{"compound": "hexagonal La2O3", "space_group": "P-3m1", "system": "C on O's site, charge 0, spin 1, on the O site with 6 La at a mean 2.73 Å, about C2h symmetry, nucleus: C with 6 La at 2.79 to 2.80 Å and 6 O at 3.13 to 3.20 Å, part of the defect and with the most spin", "method": "PBEsol on HSE06 geometries", "carbon-13 contact hyperfine coupling [MHz]": 25.3, "dipolar part of the ¹³C hyperfine interaction, (A∥ − A_iso)/2 [MHz]": -28.4, "atomic spin population (Voronoi partitioning) [electrons]": 1.530}
{"compound": "4H-CSi", "system": "complex of a Mg dopant on a Si site and a B dopant on a Si site (Mg_Si–B_Si), 4H polytype, charge -1, spin 1, on the quasi-cubic site of Si and the quasi-cubic site of Si, about C1 symmetry, nucleus: C with 1 B at 1.67 Å, 2 Si at 1.88 to 1.89 Å and 1 Mg at 2.16 Å, with the most spin", "method": "HSE06", "remark": "the ground state is unsure", "carbon-13 contact hyperfine coupling [MHz]": 29.4, "dipolar part of the ¹³C hyperfine interaction, (A∥ − A_iso)/2 [MHz]": 26.5, "atomic spin population (Voronoi partitioning) [electrons]": 0.578, "Ns↑ − Ns↓ in the atom's PAW sphere [electrons]": 0.019, "Np↑ − Np↓ in the atom's PAW sphere [electrons]": 0.308}
{"compound": "diamond (C)", "system": "Nb at a substitutional site (Nb_C), charge 0, spin 1/2, about D2d symmetry, nucleus: C with 4 C at 1.50 to 1.56 Å, 2.57 Å from the atom with the most spin, mean of 4 alike", "method": "DD-PBE0 on HSE06 geometries", "carbon-13 contact hyperfine coupling [MHz]": -0.96, "dipolar part of the ¹³C hyperfine interaction, (A∥ − A_iso)/2 [MHz]": 0.76, "atomic spin population (Voronoi partitioning) [electrons]": 0.005}
{"compound": "α-Al₂O₃", "space_group": "R3̄c", "system": "complex of an Al-site vacancy and a C dopant on an Al site (V_Al–C_Al), charge +2, spin 2, about C1 symmetry, nucleus: C with 3 O at 1.28 to 1.29 Å, part of the defect, 6.86 Å from the atom with the most spin", "method": "r²SCAN on HSE06 geometries", "remark": "the ground state is unsure; in a test radical the isotropic part was over 25% off the all-electron value", "carbon-13 contact hyperfine coupling [MHz]": -0.02, "dipolar part of the ¹³C hyperfine interaction, (A∥ − A_iso)/2 [MHz]": 0.20}
{"compound": "alpha-quartz SiO2", "space_group": "P3221", "system": "C on Si's site next to S on O's site, charge +1, spin 1/2, about C1 symmetry, nucleus: C with 3 O at 1.28 Å, part of the defect, 2.71 Å from the atom with the most spin", "method": "HSE06", "carbon-13 contact hyperfine coupling [MHz]": 0.06, "dipolar part of the ¹³C hyperfine interaction, (A∥ − A_iso)/2 [MHz]": 0.61, "atomic spin population (Voronoi partitioning) [electrons]": -0.002}